Q: What does HSE06 on r2SCAN+rVV10 geometries give for a free-standing (100) film of 8 cation layers cut from polar orthorhombic (Pca21) HfO2 (polar axis c, with 2 × (O replaced by 2 F) on each face per 25 Å² cell) (remark: not checked against measurements)?
A: The γ$_{surf}$ (mean of both faces, relative to the crystal and free HF and H2O at 0 K) is -1.08 J/m², the total energy referenced to the monoclinic (P21/c) bulk crystal and isolated HF and H$_2$O at T = 0 K is -140.6 meV per cation, the ΔE$_{bulk}$ of the parent phase relative to the m-phase (P21/c) is 72.4 meV per cation, the reaction energy relative to the bare film per O replaced by 2 F, consuming HF and releasing H$_2$O (negative if favorable) is -2.061 eV, the absolute vacuum-level difference between the two surfaces is 0.00 eV and the ΔIP vs. bare film (bulk VBM reference, mean of both surfaces) is 1.55 eV.

Task: estimate the r2SCAN on r2SCAN+rVV10 geometries result for an unsupported (001) nanosheet comprising 3 cationic layers of t-Hf$_{0.5}$Zr$_{0.5}$O$_2$ (P42/nmc) (clean slab, Hf and Zr on alternating planes, indexed to a 3.6 × 3.6 × 5.2 Å bulk cell) (remark: not checked against measurements).
Answer: γ$_{surf}$ (mean of both faces) 1.39 J/m², ΔE vs. bulk monoclinic (P21/c) 853.4 meV per cation, ΔE$_{bulk}$ of the parent phase relative to the m-phase (P21/c) 113.7 meV per cation and absolute vacuum-level difference between the two surfaces 0.01 eV

Q: What does PBEsol on r2SCAN+rVV10 geometries give for an M-phase (P21/c) ZrO$_2$ (100) film with 4 layers of metal ions and vacuum on both sides (bare surfaces) (remark: not checked against measurements)?
A: The γ$_{surf}$ (mean of both faces) is 1.59 J/m², the ΔE vs. bulk monoclinic (P21/c) is 687.2 meV per cation and the absolute vacuum-level difference between the two surfaces is 0.02 eV.